First-principles data

compound & space group & case & functional & surface energy γ [J m-2] \\
\hline
WPtNi(100) surface & Imm2 & 5.4 Å film & PBEsol & 2.77 \\
SiGeN2O & P21 & (100) surface, 9.5 Å film & r²SCAN & 1.83 \\
CsCl-type LiAg(110) surface & Pm-3m & 13.4 Å film & revPBE & 0.63 \\
HfTa3(010) surface & Cmmm & 4.7 Å film & PET-OMAD-S (machine-learned potential) & 2.20 \\